Compound & Space group & Functional & Result \\
\hline
NaY2CuS4 & Cmcm, orthorhombic & r²SCAN & atomic volume 21.6 Å^3/atom \\
double perovskite NaLa2IrO6 & - & r²SCAN+rVV10 & enthalpy of formation -2.56 eV atom⁻¹ \\